Simulation summary

formula & case & method & remark & energy change from the bare film (per HCl taken up, negative if favorable) [eV] \\
\hline
vacuum-separated HfO$_2$ (110) slab containing 6 cation planes and constructed from the tetragonal structure (space group P42/nmc) & indexing cell 3.6 Å × 3.6 Å × 5.2 Å, HCl uptake of 1 per 26 Å² per side & LDA on r²SCAN+rVV10 geometries & not checked against measurements; the film left that phase as it relaxed, and what it became depends on the search; the bare film was held to its symmetry & -3.311 \\